First-principles data

orthorhombic Cs2BiBr5 (Pnma)
functional: r2SCAN+rVV10
electron effective mass along the b axis: 0.87 mₑ
electron mass parallel to the c-axis: 2.9 mₑ
me*[100]: 46 mₑ

monoclinic Hf3ZrO (Cm)
functional: r2SCAN meta-GGA
DOS at EF with SOC: 0.54 per eV per atom
cohesive energy Ec including the spin-orbit interaction: 6.44 eV/atom

monoclinic Hg2In2ZrCl6 (C2/m)
functional: r2SCAN+rVV10
magnitude of CQ(Zr): 9.51 MHz
Zr NQR frequency ν_NQR (highest line): 2.68 MHz

hexagonal Sr3BiN (P63/mmc)
functional: r2SCAN + spin-orbit coupling
valence-band spin splitting Δv: 0.00 meV
k-linear spin-splitting coefficient of the valence band: 0.00 eV Å
spin splitting of the conduction band: 0.00 meV
conduction-band spin-splitting coefficient α: 0.00 eV Å

monoclinic VFe3As4 (Pm)
functional: r2SCAN meta-GGA
As 4p orbital occupancy per atom: 3.7
As 4p-band center vs. EF (occupied states): -4.20 eV

rhombohedral YPd4CuZn2 (R-3m)
functional: r2SCAN meta-GGA
product of resistivity and electron mean free path along the least favourable axis: 19.2 ×10⁻¹⁶ Ω m²

tetragonal CoNi8 (I4/mmm)
functional: r2SCAN meta-GGA
μ_0M_s: 0.92 T
spin polarization ratio at the Fermi level: -71 %

rhombohedral Cs3Cu3As2 (R-3m)
functional: r2SCAN + spin-orbit coupling
r²SCAN bandgap including SOC: 1.48 eV

tetragonal TiNiPdZn (I-4m2)
functional: r2SCAN meta-GGA
density of states at the Fermi level: 0.27 per eV per atom

monoclinic LiPu2Nb3N6 (C2/m)
functional: r2SCAN meta-GGA
enthalpy of formation: -1.36 eV/atom

trigonal Zr3NbAl2C2 (P3m1)
functional: r2SCAN meta-GGA
intraband plasma frequency: 3.18 eV
Fermi velocity vF (rms): 4.07 ×10⁵ m/s
interconnect figure of merit ρλ: 21.9 ×10⁻¹⁶ Ω m²
ħω_p,min: 2.50 eV
largest principal value of ωp: 3.48 eV
product of resistivity and electron mean free path along the most favourable axis: 19.6 ×10⁻¹⁶ Ω m²

orthorhombic BaCaPdSi3 (Fmmm)
functional: r2SCAN meta-GGA
unscreened Drude plasma frequency ħω_p: 3.05 eV
smallest eigenvalue of the unscreened plasma frequency tensor: 1.71 eV
energy of the lowest plasmon mode: 12.26 eV
absorptance averaged over the solar spectrum in the opaque limit: 56 %
visible light transmittance of a 10 nm film: 45 %
spectral width of the hyperbolic regime: 0.00 eV